DFT results

formula & space group & case & method & remark & result \\
\hline
bare monoclinic-phase HfO$_2$ (001) substrate & - & surface Hf atom (bonded to 4 O, and to 3 F of the adsorbate; 0.8 Å below the adsorbate-free surface's top heavy atom) beside reacted MoF6 (split into F4Mo (on Hf and O) and 2 × F (on Hf)), adsorption density 0.95 nm⁻² & r²SCAN ΔSCF on r²SCAN+rVV10 geometries & its lab check passed, but had no case like this; the surface is metastable, as it has a lower form; its calibration, in a metal, may not carry over; other products may be lower; less sure for a transition metal in a compound & Hf 4f7/2 binding energy (referenced to the vacuum level of the adsorbate-free surface, calibrated to one measured line) 22.42 eV \\
interstitial O in amorphous InGaZnO4 (cooled at 270 K/ps) & - & at a site where it rests at charge 0 as a peroxide ion, with O bonded to Zn at 2.01 Å, Zn at 2.05 Å, In at 2.34 Å, and O bonded to Zn at 2.06 Å, Ga at 2.14 Å & HSE06 hybrid DFT & a learned potential made the glass; not checked against measurements, and a related check on crystals missed; a single hole may be bound too weakly; one site in one model; includes a lasting rearrangement of the glass; a lower form of another sort isn't counted & U_eff -0.97 eV \\
Sn–O bond cleavage in Sn(OH)$_3$-OSn(OH)$_2$CH$_3$ (tin-oxo photoresist cluster model) by HCl in aqueous solution & - & 3 additional explicit water molecules, 1 M preassociated etchant, incoming ligand binds to the metal first & ωB97M-V/C-PCM//B3LYP-D4 & this method missed its lab check; the change with temperature is unreliable; the metal has fewer neighbors than in many solids, so may react far more easily than its film; the metal may hold too few waters; ωB97M-V's barriers on metals are below measured ones; forms with a further bridge, which can be much lower, were left out & log10 of the Eyring rate constant per bond (s⁻¹) at 80 °C and 1 M preassociated etchant 7.6 \\
elementary step RhCl3* → RhCl2* + Cl* on RhAl(110) (Al/Rh termination, CH3 precoverage 7.9 nm⁻²) & - & surface cell area 1.01 nm² & optB88-vdW//rev-vdW-DF2 & the same calculation in rev-vdW-DF2 missed its lab check on clean surfaces' barriers; any barrier to entering the layer is left out & TS energy vs. gas-phase reactant -1.38 eV \\
RuSi & Pm-3m, cubic & Ir diffusion via vacancies, Si-site substitutional–vacancy pair, vacancy also on the Si site & r2SCAN meta-GGA & - & QTAIM charge of Ir in the ground-state configuration -0.43 e; m_Ir, lowest-energy state 0 μB; relaxation volume in the lowest-energy state -1.2 Å^3; shortest Ir-Ru distance in the lowest-energy state 2.57 Å; shortest Ir-Si distance in the lowest-energy state 2.86 Å \\
HfSiO4 & I41/amd & Co on Hf's site, charge +1, spin 3, about C1 symmetry, nucleus: Si with 4 O at 1.59 to 1.67 Å, 3.34 Å from the atom with the most spin & r²SCAN on HSE06 geometries & a lower, rearranged state exists; the ground state is unsure; the isotropic part lacks core polarization & isotropic hyperfine constant a(²⁹Si) 4.88 MHz; b(²⁹Si) (A∥ = a + 2b) -0.25 MHz \\
heavily doped GaSb (F-43m) with 3.12% substitution of Ga by Y ([Y] = 5.5×10²⁰ cm⁻³) & - & neutral dopants in periodic images, cell of undoped host at r2SCAN+rVV10, 3m, no SOC & r2SCAN meta-GGA & not checked against measurements; another form is close in energy, and other methods may prefer it & position of the L conduction-band minimum relative to E$_c$ before doping 0.194 eV; doping-induced change in the conduction valley offset E$_L$ − E$_c$ -0.064 eV; E$_Δ$ − E$_{CBM}$ (undoped, valley at k = 0.81 k$_X$) 0.557 eV; doping-induced shift of the conduction band valley at 0.81 of the way from Γ to X relative to the band edge -0.190 eV \\
O diffusion along the symmetric tilt grain boundary of hcp Ru with boundary plane (20-21) and tilt axis [1-210] & - & - & RPBE & the same calculation in r2SCAN missed its lab check & E$_{seg}$ relative to the most stable bulk Ru site (negative = bound) -1.06 eV \\
non-crystalline Si$_4$O$_5$N$_2$ & - & reaction Si-O + HBr → Si-Br + H-O of one molecule with one Si-O bond, at a typical Si–O–Si linkage of 117°, breaking bond 1.64 Å, target Si bonded to 3 O and 1 N, leaving O to 2 Si & rev-vdW-DF2 on r²SCAN+rVV10 geometries & not checked against measurements; a learned potential made the glass & pre-reactive complex energy relative to the separated reactants (free molecule and empty glass) 1.43 eV \\
tetragonal SnO & - & Na$_{Sn}$-H$_{i}$ complex, charge 0, atom: O with 1 H at 0.99 Å, 2 Sn at 2.20 to 2.26 Å and 1 Na at 2.26 Å, 1.0 Å from the defect & r²SCAN ΔSCF & such values missed their lab check & O 1s core-level shift relative to the perfect crystal 1.28 eV; O 1s initial-state CLS vs. defect-free bulk 0.45 eV; screening contribution to the O 1s binding-energy shift with respect to the pristine crystal 0.83 eV \\
SiCl$_2$CH$_3$–NiSi(010) adsorption system (nickel/silicon surface termination, Miller indices in the b < a < c setting) & - & - & rev-vdW-DF2 & - & net Bader charge of the adsorbate -0.25 e; work function change upon adsorption at one adsorbate per 1.16 nm² -0.32 eV; highest harmonic vibrational frequency of the adsorbate 3033 1/cm \\
rutile GeO$_2$ & P4$_2$/mnm, tetragonal & point defect Ni$_{Ge}$, charge -2, spin 1, about D2h symmetry, nucleus: Ge with 6 O at 1.81 to 1.96 Å, 3.39 Å from the atom with the most spin, mean of 4 alike & DD-PBE0 on HSE06 geometries & the isotropic part lacks core polarization & isotropic hyperfine coupling A$_{iso}$ of the ⁷³Ge nucleus -1.04 MHz; anisotropic ⁷³Ge hyperfine coupling constant b (A∥ = a + 2b) -0.09 MHz \\
SiCl adsorbed on Si-terminated tetragonal WSi2(112) precovered with 14.5 Si per nm² & - & 1.24 nm² cell & RPBE//rev-vdW-DF2 & the same calculation in rev-vdW-DF2 missed its lab check on clean surfaces; the surface itself rearranges; the layer rearranges into a lower form than its reference; the search may have missed a lower arrangement of the layer & formation energy taking SiH$_4$(g), HCl(g) and H$_2$(g) as reference states -1.07 eV; coverage-induced change in adsorption energy from the clean surface (positive if weaker) -0.42 eV \\
an O vacancy in amorphous Ga-Zn oxide (Ga:Zn = 5:1) & - & 174-atom sample no. 4 & DD-PBE0 + transition-state theory with r²SCAN prefactors & a learned potential made the glass; not checked against measurements; corrected for the glass's own relaxation & log10 of the defect diffusivity in cm²/s, charge +2, 100 °C -23.9; log10 of the defect diffusivity in cm²/s, charge +2, 200 °C -19.2; log10 of the defect diffusivity in cm²/s, charge +2, 300 °C -16.1; log10 of the defect diffusivity in cm²/s, charge +2, 400 °C -13.9 \\
β-Ga2O3 & C2/m & Pb on Ga's site, octahedral Ga site, charge +1 & r²SCAN + T-matrix & not checked against measurements; the defect's scattering is probably a little low; a charged defect's resonance can depend on the cell's size & lowest resonance frequency of phonon scattering from scattering phase shifts, sharp and broad resonances alike 2.3 THz \\
4H-SiC & P6$_3$mc, hexagonal & Si$_{C}$-Si$_{C}$ complex, most stable configuration of each charge state & r2SCAN meta-GGA & not checked against measurements & Ω$_{rel}$ at q = 0 31.2 Å^3; slope of the defect formation energy versus biaxial strain in the (001) plane (tensile positive) for charge state 0 -829 meV/%; dE_f/dε for uniaxial stress ∥ [100] (ε > 0 in tension, q = 0, min. over orientations) -336 meV/%; strain derivative of the defect formation energy for uniaxial stress along [100] (tensile strain positive), charge state 0, maximum over defect orientations -329 meV/% \\